DFT results

Compound & Space group & Method & Calculated energy gap [eV] & experiment \\
\hline
cubic Rb$_{3}$VSe$_{4}$ & I$\bar{4}$3m, #217 & HSE & 2.11 & - \\
monoclinic InAl$_{2}$Cl$_{5}$F$_{2}$ & C2/m, #12 & r2SCAN+rVV10 & 2.55 & - \\
orthorhombic lithium tetrahydridoborate & Fdd2, #43 & HSE & 7.43 & - \\
hexagonal Ba$_{3}$PtSe$_{5}$ & P6$_{3}$/mcm, #193 & HSE & 0.37 & - \\
tetragonal NaCu$_{6}$Se$_{2}$ & P4/mmm, #123 & r2SCAN+rVV10 & 0.00 & - \\
hexagonal Li$_{5}$ON & P$\bar{6}$m2, #187 & r²SCAN & 1.78 & - \\
cubic Pb$_{2}$YSbO$_{6}$ & Fm$\bar{3}$m, #225 & DD-r2SCANH with spin-orbit coupling & 3.73 & - \\
monoclinic Na$_{4}$NiPtP$_{4}$ & C2/m, #12 & HSE & 0.43 & - \\
cubic SrHfO3 & Pm-3m & HSE & 5.36 & band gap 6.1 eV (cubic perovskite) \\
monoclinic rubidium orthovanadate & Cc, #9 & r²SCAN & 4.40 & - \\
PtPbBa2O6 & Fm-3m & GGA-PBE & 0.00 & - \\
tetragonal CaZn$_{2}$Ge$_{2}$ & I4/mmm, #139 & r2SCAN+rVV10 & 0.00 & - \\
rhombohedral Mn$_{2}$Br$_{3}$Cl$_{3}$ & R3, #146 & HSE & 0.98 & - \\
trigonal CaAu$_{6}$Bi$_{2}$ & P3m1, #156 & HSE & 0.00 & - \\
rhombohedral CeUO$_{4}$ & R$\bar{3}$m, #166 & r2SCAN+U & 0.23 & - \\
cubic La$_{3}$AlI$_{3}$ & Pm$\bar{3}$m, #221 & r²SCAN & 0.00 & - \\